Computed values

Q: What does transition-state theory on rev-vdW-DF2//r2SCAN+rVV10 give for the reaction O-H* + HfCl4 → O-HfCl3* + HCl at a full inhibitor layer of HCOOH (bound by HCOOH + OH* → CHO2* + H2O; 4.1 per nm²), less one molecule per cell, on amorphous SiO$_2$ with 4.1 OH/nm² (surface cell area 1.45 nm², p = 10 Pa) (remark: not checked against measurements; one patch of a glass that a learned potential made; the slab has a lower form; with estimated vibrations)?
A: The Arrhenius activation energy of the reaction from the adsorbed state (250 °C) is 0.61 eV, the log10 of the rate constant of the reaction from the adsorbed state in s⁻¹ (250 °C) is 7.3, the log10 of the reverse rate constant in s⁻¹ (250 °C) is 10.4, the Arrhenius activation energy of desorption of the gaseous product (250 °C) is 0.28 eV, the log10 of the rate constant of desorption of the gaseous product in s⁻¹ (250 °C) is 12.9 and the log10 of the reaction probability per collision (250 °C) is -1.9.

Q: What does transition-state theory on optB88-vdW//r2SCAN+rVV10 give for the reaction Ta(NMe2)5 → Ta(NMe2)4* + NMe2* (Ta(NMe2)5 = pentakis(dimethylamido)tantalum) on pristine Ru(0001) (surface cell area 1.01 nm², p = 10 Pa) (remark: r2SCAN+rVV10 missed its lab check on sticking probabilities; crowded by its periodic images)?
A: The Arrhenius activation energy of the reaction from the adsorbed state (250 °C) is 0.04 eV, the log10 of the rate constant of the reaction from the adsorbed state in s⁻¹ (250 °C) is 12.2, the log10 of the reverse rate constant in s⁻¹ (250 °C) is 2.7 and the log10 of the reaction probability per collision (250 °C) is 0.0.

Q: What does transition-state theory on rev-vdW-DF2//r2SCAN+rVV10 give for the reaction GaMe3 → C3H8Ga* + H* (by C-H scission, on the surface's metal atoms; GaMe3 = trimethylgallium) on bare TiN(100) slab (surface cell area 1.16 nm², p = 10 Pa) (remark: this method missed its lab check on sticking probabilities)?
A: The Arrhenius activation energy of the reaction from the adsorbed state (250 °C) is 1.69 eV, the log10 of the rate constant of the reaction from the adsorbed state in s⁻¹ (250 °C) is -3.5, the log10 of the reverse rate constant in s⁻¹ (250 °C) is 6.6 and the log10 of the reaction probability per collision (250 °C) is -11.7.

Task: estimate the transition-state theory on optB88-vdW//r2SCAN+rVV10 result for the reaction MoO2Cl2 → MoO2Cl* + Cl* at a full inhibitor layer of HCOOH (bound by HCOOH → CHO2* + ½ H2; 7.2 per nm²), less one molecule per cell, on pristine Mo(110) (surface cell area 1.54 nm², p = 10 Pa) (remark: not checked against measurements; with estimated vibrations).
Answer: Arrhenius activation energy of the reaction from the adsorbed state (400 °C) 0.83 eV, log10 of the rate constant of the reaction from the adsorbed state in s⁻¹ (400 °C) 7.0, log10 of the reverse rate constant in s⁻¹ (400 °C) 13.0 and log10 of the forward rate per site in s⁻¹, ignoring the reverse reaction (400 °C) 4.2

Task: estimate the transition-state theory on r2SCAN+rVV10 result for the reaction HfCl4 → HfCl3* + Cl* at a full inhibitor layer of thiophene (bound by thiophene → C4H4S*; 2.7 per nm²), less one molecule per cell, on bare W(110) (1.48 nm² cell, gas at 10 Pa) (remark: not checked against measurements; an unconfirmed saddle; with estimated vibrations).
Answer: Arrhenius activation energy of the reaction from the adsorbed state (250 °C) 0.78 eV, log10 of the prefactor of the reaction from the adsorbed state in s⁻¹ (250 °C) 13.1, log10 of the rate constant of the reaction from the adsorbed state in s⁻¹ (250 °C) 5.6, log10 of the reverse rate constant in s⁻¹ (250 °C) 10.2 and log10 of the forward rate per site in s⁻¹, ignoring the reverse reaction (250 °C) 4.1

Task: estimate the transition-state theory on r2SCAN+rVV10 result for the reaction acetone → C3H5O* + H* (by C-H scission) on bare Cu(111) (0.88 nm² cell, gas at 10 Pa) (remark: this method missed its lab check on sticking probabilities).
Answer: Arrhenius activation energy of the reaction from the adsorbed state (250 °C) 0.72 eV, log10 of the prefactor of the reaction from the adsorbed state in s⁻¹ (250 °C) 11.4, log10 of the rate constant of the reaction from the adsorbed state in s⁻¹ (250 °C) 4.5, log10 of the reverse rate constant in s⁻¹ (250 °C) 5.5 and log10 of the reaction probability per collision (250 °C) -6.2

Task: estimate the transition-state theory on rev-vdW-DF2//r2SCAN+rVV10 result for the reaction N-H* + SiCl4 → N-SiCl3* + HCl on amorphous Si$_3$N$_4$ with 4.3×10¹⁴ cm⁻² NH$_2$ and 4.3×10¹⁴ cm⁻² NH (surface cell area 1.16 nm², p = 10 Pa) (remark: this method missed its lab check on sticking probabilities; includes a surface proton's move; its edge-sharing tetrahedra may be unusually reactive; one patch of a glass that a learned potential made; the slab has a lower form).
Answer: Arrhenius activation energy of the reaction from the adsorbed state (250 °C) 0.66 eV and log10 of the rate constant of the reaction from the adsorbed state in s⁻¹ (250 °C) 6.7

Task: estimate the transition-state theory on optB88-vdW//r2SCAN+rVV10 result for the reaction O-H* + MoO2Cl2 → O-MoO2Cl* + HCl at a full inhibitor layer of acetic acid (bound by AcOH + OH* → C2H3O2* + H2O; 5.4 per nm²), less one molecule per cell, on amorphous Al$_2$O$_3$ with 7.2 OH/nm² (surface cell area 1.11 nm², p = 10 Pa) (remark: not checked against measurements; one patch of a glass that a learned potential made; the reference layer relaxed to a lower form; the slab has a lower form; with estimated vibrations).
Answer: Arrhenius activation energy of the reaction from the adsorbed state (400 °C) 1.33 eV, log10 of the rate constant of the reaction from the adsorbed state in s⁻¹ (400 °C) 3.2, log10 of the reverse rate constant in s⁻¹ (400 °C) 8.7, Arrhenius activation energy of desorption of the gaseous product (400 °C) 0.45 eV, log10 of the rate constant of desorption of the gaseous product in s⁻¹ (400 °C) 12.2 and log10 of the reaction probability per collision (400 °C) -6.1